Computed values

## InGaZnO4 quenched into the amorphous state at 3 K ps⁻¹, O atom (bonded to 1 In, 2 Ga and 1 Zn; 2.84 Å from the defect) at an O vacancy (charge +2; the missing O was bonded to 3 In; nearest metals In at 2.3 Å, In at 2.6 Å, In at 2.7 Å, Ga at 2.8 Å and Ga at 3.1 Å)
LAK on r2SCAN geometries results
remark: such values missed their lab check; a learned potential made the glass
NQCC C_Q for ¹⁷O: -1.50 MHz

## amorphous In-Zn oxide (In:Zn = 1:1), O atom (bonded to 2 In and 2 Zn; 3.37 Å from the defect) at interstitial H (charge -1; as a hydroxyl; nearest metals Zn at 2.4 Å, Zn at 2.4 Å, Zn at 2.5 Å, In at 2.7 Å and In at 3.0 Å)
LAK on r2SCAN geometries results
remark: such values missed their lab check; a learned potential made the glass; it may ionize in a larger cell; metals trap two of the electrons, and in HSE06 such forms are almost never as stable as charge +1
NQCC C_Q for ¹⁷O: 2.27 MHz

## a-InGaZnO (In:Ga:Zn = 4:2:3), O atom (bonded to 2 In and 2 Zn at 1.96 to 2.12 Å), sample 4, generated by quenching, no defect introduced
r2SCAN results
remark: such values missed their lab check; a learned potential made the glass
NQCC C_Q for ¹⁷O: -1.61 MHz
asymmetry parameter η of the electric field gradient tensor: 0.87

## amorphous Ga-Zn mixed oxide with a molar Ga-to-Zn ratio of 5:1, O atom (bonded to 3 Ga; 2.34 Å from the defect) at interstitial H (charge -1; as a hydroxyl; nearest metals Ga at 2.3 Å, Ga at 2.4 Å, Ga at 2.4 Å, Ga at 2.9 Å and Ga at 3.0 Å)
LAK on r2SCAN geometries results
remark: such values missed their lab check; a learned potential made the glass; metals trap two of the electrons, and in HSE06 such forms are almost never as stable as charge +1
NQCC C_Q for ¹⁷O: 5.31 MHz

## amorphous In-Ga mixed oxide with a molar In-to-Ga ratio of 1:1, O atom (bonded to 2 In and 1 Ga; 2.72 Å from the defect) at an O vacancy (charge 0; the missing O was bonded to 2 In and 1 Ga; nearest metals Ga at 1.5 Å, In at 1.7 Å, In at 2.7 Å, Ga at 3.1 Å and Ga at 3.2 Å)
r2SCAN results
remark: such values missed their lab check; a learned potential made the glass; the sign means little, as η is near 1
NQCC C_Q for ¹⁷O: -4.97 MHz
asymmetry parameter η of the electric field gradient tensor: 0.95

## amorphous In-Ga-Zn oxide (In:Ga:Zn = 2:2:1), O atom (bonded to 1 In, 1 Ga and 1 Zn; 2.52 Å from the defect) at interstitial H (charge -1; as H on metal; nearest metals Zn at 1.6 Å, In at 2.3 Å, In at 2.6 Å, Ga at 3.4 Å and In at 3.6 Å)
HSE06 on r2SCAN geometries results
remark: such values missed their lab check; a learned potential made the glass; usually not the lowest form at this charge
NQCC C_Q for ¹⁷O: 6.58 MHz

## a-InGaZnO (In:Ga:Zn = 1:1:2), O atom (neighbours Zn at 1.93 Å (which has 4 O), In at 2.08 Å (5 O), In at 2.17 Å (6 O); 3.85 Å from the defect) at an O vacancy holding two H (charge 0; as two H on metals; the missing O was bonded to 3 In and 1 Zn; nearest metals In at 2.1 Å, Zn at 2.3 Å, In at 2.5 Å, In at 2.6 Å and Zn at 3.4 Å)
HSE06 on r2SCAN geometries results
remark: such values missed their lab check; a learned potential made the glass; includes a lasting rearrangement of the glass
NQCC C_Q for ¹⁷O: 4.48 MHz
asymmetry parameter η of the electric field gradient tensor: 0.47

## a-InGaZnO (In:Ga:Zn = 5:1:6), O atom (bonded to 2 In and 2 Zn; 3.49 Å from the defect) at interstitial H (charge +1; as a hydroxyl; nearest metals Zn at 2.2 Å, Zn at 2.3 Å, Zn at 2.4 Å, In at 2.8 Å and In at 2.9 Å)
LAK on r2SCAN geometries results
remark: such values missed their lab check; a learned potential made the glass
NQCC C_Q for ¹⁷O: -2.49 MHz

## amorphous Ga-Zn mixed oxide with a molar Ga-to-Zn ratio of 2:1, O atom (neighbours Ga at 1.84 Å (which has 4 O), Ga at 1.84 Å (4 O), Zn at 2.05 Å (4 O); 2.13 Å from the defect) at an O vacancy (charge +2; the missing O was bonded to 1 Ga and 2 Zn; nearest metals Ga at 1.9 Å, Zn at 2.9 Å, Ga at 2.9 Å, Zn at 3.0 Å and Zn at 3.1 Å)
r2SCAN results
remark: such values missed their lab check; a learned potential made the glass
NQCC C_Q for ¹⁷O: 4.44 MHz
asymmetry parameter η of the electric field gradient tensor: 0.81

## a-InGaZnO (In:Ga:Zn = 5:1:3), O atom (bonded to 3 In and 1 Zn at 2.08 to 2.23 Å), sample 1, generated by quenching, no defect introduced
LAK on r2SCAN geometries results
remark: such values missed their lab check; a learned potential made the glass
NQCC C_Q for ¹⁷O: -3.48 MHz